Calculated properties

Q: What does B2GP-PLYP-D3(BJ)//ωB97X-D3(BJ) give for the gas-phase dissociative electron attachment e⁻ + InMe2 → InMe + CH3⁻ (remark: not checked against measurements)?
A: The 0 K thermochemical threshold energy is 1.05 eV.

Task: estimate the PBE0-D3(BJ)//ωB97X-D3(BJ) result for the gas-phase dissociative ionization e⁻ + BHMeCl → BHCl + CH3⁺ + 2 e⁻ (remark: not checked against measurements).
Answer: 0 K thermochemical threshold energy 14.40 eV

Task: estimate the PBE0-D3(BJ)//ωB97X-D3(BJ) result for the gas-phase ion-pair formation e⁻ + BCl2(NHtBu) → BCl2⁻ + NHtBu⁺ (rearranged) + e⁻ (remark: not checked against measurements).
Answer: 0 K thermochemical threshold energy 9.18 eV

Task: estimate the CCSD(T)//ωB97X-D3(BJ) result for the gas-phase dissociative ionization e⁻ + TiF2(OH)2 → TiF(OH)2 + F⁺ + 2 e⁻ (remark: not checked against measurements).
Answer: 0 K thermochemical threshold energy 23.11 eV

Q: What does ωB97M-V//ωB97X-D3(BJ) give for the gas-phase dissociative electron attachment e⁻ + c-C4F6 → C4F5 (SMILES F[C]1C(F)=C(F)C1(F)F) + F⁻ (parent molecule: hexafluorocyclobutene) (remark: not checked against measurements)?
A: The 0 K thermochemical threshold energy is 1.67 eV.

Q: What does PBE0-D3(BJ)//ωB97X-D3(BJ) give for the gas-phase dissociative electron attachment e⁻ + WPhCl5 → WCl5⁻ + Ph (remark: not checked against measurements)?
A: The 0 K thermochemical threshold energy is -1.84 eV.

Task: estimate the ωB97M-V//ωB97X-D3(BJ) result for dissociative electron attachment to gas-phase SiH2(AsH3) yielding SiH(AsH3)⁻ + H (remark: not checked against measurements; a ground state's spin is unsure).
Answer: 0 K thermochemical threshold energy 2.60 eV

Q: What does CCSD(T)//ωB97X-D3(BJ) give for dissociative electron ionisation of an isolated WOBr4 molecule into WBr4⁺, atomic oxygen and 2 outgoing electrons (remark: not checked against measurements; some of this molecule's thresholds have a large triples correction)?
A: The 0 K thermochemical threshold energy is 13.79 eV.